Simulation summary

Cu2InSn [Pmc2_1] was studied in MS1 (remark: doubtful), where its density of states within about 0.2 eV of the Fermi level equals 0.335 states/eV per atom.
Mg2NiGaO6 [R3] (on the lattice of Mg2PtGaO6) was studied in optB86b-vdW (remark: doubtful: the average over energy may be far from the value at the Fermi level itself, and can even change the other way), where its density of states within about 0.2 eV of the Fermi level equals 0.609 states/eV per atom and its spin polarisation near the Fermi level equals -79.98 %.
Within rMS-RPBEl, ZrIr7 [Fm-3m] (+1% uniaxial strain along [110]) is found to have a density of states within about 0.2 eV of the Fermi level of 0.739 states/eV per atom.
Ti6Y2N [P-3m1] was studied in r²SCAN, where its density of states within about 0.2 eV of the Fermi level equals 1.018 states/eV per atom.
UFeGa [P-62m] was studied in r²SCAN (remark: doubtful), where its density of states within about 0.2 eV of the Fermi level equals 1.188 states/eV per atom, its spin polarisation near the Fermi level equals 51.72 % and its largest spin moment on one atom equals 2.357 μB.
Within SOGGA11, Pt2Ni [P-3m1] is found to have a density of states within about 0.2 eV of the Fermi level of 1.651 states/eV per atom, a mean Fermi velocity of 3.228 10⁵ m/s, a spin polarisation near the Fermi level of -49.61 % and a largest spin moment on one atom of 0.889 μB.
YN2 [Fm-3m] was studied in LDA, where its density of states within about 0.2 eV of the Fermi level equals 1.151 states/eV per atom and its mean Fermi velocity equals 3.793 10⁵ m/s.
Within r²SCAN, CdHfPd2 [Fm-3m] is found to have a density of states within about 0.2 eV of the Fermi level of 0.522 states/eV per atom, a mean Fermi velocity of 6.148 10⁵ m/s, a shear modulus (Hill average) of 40.40 GPa, a Young's modulus (Hill average) of 111.5 GPa, an elastic constant C11 of 178.2 GPa and an elastic constant C12 of 142.3 GPa.